According to PBE, ScAsTe [Cmcm] has a formation energy per atom of -0.95 eV/atom.
According to PBEsol Born-Oppenheimer dynamics, indium ejected from its site in the AlAs lattice has a threshold energy for atomic displacement of 8.95 eV.
According to PBEsol, Si: the Si(001) surface with 2 F and 1 O added, structure ea8d0f has a ΔE vs. initial structure of -1.66 eV.
At the r2SCAN level, Ga1 Nb1 Te1 [P4/nmm] shows a formation energy per atom of -0.40 eV/atom.
According to B3LYP-D3(BJ) saddle energies with OrbMol vibrations in transition-state theory, SiH3N(CH3)2 at a temperature of 200 °C has a log (base 10) of the selectivity factor for oxide of 7.09.
According to PBE, a (0001)-oriented surface of Ir1 La1 Ru3 Y1 [P-3m1] has a surface energy of 1.32 J m-2.
At the r2SCAN+rVV10 level, Cu2 P2 Se1 Sr3 [R-3m] shows a formation energy per atom of -1.30 eV/atom.
At the golden rule with model ε(q) on k·p from HSE with spin-orbit coupling, exact exchange interpolated by composition level, GaInSb2 at −2% strain shows a log10 of the direct electron-electron-hole Auger recombination coefficient of -27.32 cm⁶/s and a log₁₀ of the direct h-h-e Auger–Meitner coefficient Cp of -26.24 cm⁶/s.